Calculated properties

compound; symmetry; theory; result; measured
F6 Rb1 Sb1; P6₃mc, #186; DFT (PBE); volume 33.4 A^3/atom; -
Br1 Cl1 Cs2; R3̄m, #166; r²SCAN+rVV10; "ρ 3.58 g/cm^3; decomposition energy (negative if stable) 42 meV atom⁻¹; cohesive energy 3.25 eV/atom"; -
beta-NiO(OH); C2/m; r²SCAN+U; "maximum local moment m_max 1.68 Bohr magnetons; volume magnetization μ0M 0.00 T; energy advantage of parallel spin alignment over the best alternative arrangement -3 meV per magnetic atom"; -
Si2 Th3; P4/mbm, #127; r2SCAN meta-GGA; ΔHf -0.68 eV/atom; formation enthalpy -279.6 kJ/mol (298 K)
TlI7; P21212; r²SCAN+rVV10; ΔHf -0.17 eV/atom; -
Ir1 La1 Pt1 Si1; Cmcm, #63; r2SCAN meta-GGA; volume 19.4 A^3/atom; -
Ba2 Hf1 O6 Sn1; P4/mmm, #123; HSE06 hybrid DFT; net spin moment 0.00 μ_B/atom; -
B2 C1 U1; R3̄m, #166; DFT (PBE); computed bandgap energy 0.00 eV; band gap 0 eV (β, rhombohedral, a metal, no gap)